DFT results

Calculations on SrMg2Pt [Cmcm] with r²SCAN yield a permittivity at 633 nm (ε1) of -9.1 and a permittivity at 633 nm (ε2) of 9.5.
Calculations on Hf1 Ta4 W1 [#12] with r²SCAN yield a permittivity at 633 nm (ε1) of -4.5 and a permittivity at 633 nm (ε2) of 14.
Calculations on Bi1 Ir1 Te1 [#14] with r2SCAN+rVV10 yield a permittivity at 633 nm (ε1) of 19 and a permittivity at 633 nm (ε2) of 22.
Calculations on TiNbMnFe [P4mm] with r²SCAN yield a permittivity at 633 nm (ε1) of 16 and a permittivity at 633 nm (ε2) of 37.
Calculations on Y4Pd15Sn [P4/mmm] with r²SCAN yield a permittivity at 633 nm (ε1) of 8.2 and a permittivity at 633 nm (ε2) of 20.
With r²SCAN, we obtain for Fe5 Ti3 [#123] a permittivity at 633 nm (ε1) of 3.4 and a permittivity at 633 nm (ε2) of 19.
Calculations on NbPtAu [Cmcm] with r²SCAN yield a permittivity at 633 nm (ε1) of 0.97 and a permittivity at 633 nm (ε2) of 25.
With r2SCAN+rVV10, we obtain for Ag1 Ba2 N1 Pt1 [#123] a permittivity at 633 nm (ε1) of -0.27 and a permittivity at 633 nm (ε2) of 6.1.